{"formula": "Y4AlSe3", "sg": "Pm-3m", "xc": "r2SCAN", "bare intraband plasma frequency ħω_p [eV]": 3.30, "lowest plasmon energy [eV]": 12.21, "−ε_1/ε_2 at 633 nm": 0.09, "opaque-surface solar absorptance α_sol [%]": 53, "daylight transmittance of a 10 nm film [%]": 49, "avg. Im ε_inter for λ from 800 to 2500 nm": 22}
{"formula": "zirconium niobium ruthenium silicide (Zr2NbRu5Si2)", "sg": "P4/mbm", "xc": "r2SCAN", "4d-projected electron count per Zr site in the occupied bands": 2.8, "centre of gravity of the occupied Zr 4d states with respect to the Fermi energy [eV]": -2.94, "4d-projected electron count per Nb site in the occupied bands": 3.9, "centre of gravity of the occupied Nb 4d states with respect to the Fermi energy [eV]": -3.27, "4d-projected electron count per Ru site in the occupied bands": 7.4, "centre of gravity of the occupied Ru 4d states with respect to the Fermi energy [eV]": -3.12}
{"formula": "Sr2PdSn6 intermetallic", "sg": "P-3m1", "xc": "r2SCAN", "bulk modulus B [GPa]": 50}
{"formula": "rutile magnesium fluoride", "sg": "P42/mnm", "xc": "r2SCAN", "avg. Bader vol. (Mg) [Å³]": 4.5, "avg. Bader vol. (F) [Å³]": 14.0}
{"formula": "Pd4AuBi intermetallic", "sg": "C2/m", "xc": "r2SCAN", "4d-projected electron count per Pd site in the occupied bands": 9.4, "centre of gravity of the occupied Pd 4d states with respect to the Fermi energy [eV]": -2.47, "5d-projected electron count per Au site in the occupied bands": 9.7, "centre of gravity of the occupied Au 5d states with respect to the Fermi energy [eV]": -4.34, "6s-projected electron count per Bi site in the occupied bands": 1.7, "centre of gravity of the occupied Bi 6s states with respect to the Fermi energy [eV]": -11.36}
{"formula": "vanadium manganese silicide (V5Mn6Si)", "sg": "Cmmm", "xc": "r2SCAN", "calculated band gap [eV]": 0.00}
{"formula": "sodium yttrium indium bromide (Na2YInBr6)", "sg": "R3", "xc": "r²SCAN+rVV10", "m_e* (∥ ab) [m_0]": 2.4, "conduction-band effective mass along c [m_0]": 3.1}
{"formula": "LaYGa2Al2 intermetallic", "sg": "P-3m1", "xc": "r2SCAN", "heat of formation [eV/atom]": -0.67}
{"formula": "Mg3RhSn2", "sg": "Immm", "xc": "r2SCAN", "4d-projected electron count per Rh site in the occupied bands": 8.7, "centre of gravity of the occupied Rh 4d states with respect to the Fermi energy [eV]": -2.21, "5s-projected electron count per Sn site in the occupied bands": 1.7, "centre of gravity of the occupied Sn 5s states with respect to the Fermi energy [eV]": -7.53, "5p-projected electron count per Sn site in the occupied bands": 3.7, "centre of gravity of the occupied Sn 5p states with respect to the Fermi energy [eV]": -2.57}
{"formula": "Ca2LaAu2 intermetallic", "sg": "Pmmn", "xc": "r2SCAN", "wavelength of the reflectance dip [nm]": 720, "reflectance R(λ_dip) [%]": 61}
{"formula": "Mg3WRh4", "sg": "P4/mmm", "xc": "r2SCAN", "5d-projected electron count per W site in the occupied bands": 4.8, "centre of gravity of the occupied W 5d states with respect to the Fermi energy [eV]": -3.21, "4d-projected electron count per Rh site in the occupied bands": 8.7, "centre of gravity of the occupied Rh 4d states with respect to the Fermi energy [eV]": -2.46}
{"formula": "thallium magnesium cadmium fluoride (Tl3MgCd2F9)", "sg": "P-3m1", "xc": "r2SCAN", "electron density-of-states effective mass [m_0]": 1.2, "effective density of states in the conduction band at 300 K [per cm³]": 3.5e+19, "splitting between the lowest and second-lowest conduction bands [eV]": 0.80, "hole effective mass m_p* [m_0]": 2.3, "hole density-of-states effective mass [m_0]": 14, "effective density of states for holes at T = 300 K [per cm³]": 1.4e+21}